Computed values

DFT-PBEsol gives Sc2GaTe [Cmcm] a formation energy of -1.0 eV per atom.
DFT-r2SCAN predicts that Y3Ag [Pnma] has a shear modulus of 23 GPa and a Young's modulus of 58 GPa.
HSE06, on the structure from r²SCAN gives NpNbO4 [C2/c] an electronic permittivity of 5.71.
DFT-r2SCAN predicts that LiTiNbO5 [Pnma] has a bulk modulus of 135 GPa.
Measurements on Ca3Al2O6 (Pa-3) find a Young's modulus of 145 GPa. DFT-r2SCAN gives tricalcium aluminate [R3c] a shear modulus of 52 GPa and a Young's modulus of 133 GPa.
r²SCAN+rVV10 predicts that BaZn2O3 [Immm] has a density of 6.65 g/cm³, an energy above competing phases of 3 meV/atom and a cohesive energy of 4.43 eV/atom.
DD-RSH-CAM with spin-orbit coupling gives ordered Sn0.5Ge0.5Se [Pmc21] a calculated excess of the least direct gap over the band gap by DD-RSH-CAM of 0.32 eV.
r²SCANh predicts that Zn8GeSi7Sb4As12 [P1] has a net magnetic moment of 0.0 μB per atom.
DFT-r2SCAN predicts that LaBiTe [P4/nmm] has a bulk modulus of 54 GPa.
r²SCAN+rVV10 predicts that the (0001) facet of ScTaC [P-3m1] has a work function of 4.0 eV.
DFT-HSE06 gives HfZrS6 [Pm] a calculated least direct gap of 2.01 eV and a calculated band gap with spin-orbit coupling of 1.90 eV.
DFT-r2SCAN predicts that ScCu3Al2 [P-3m1] has a bulk modulus of 110 GPa.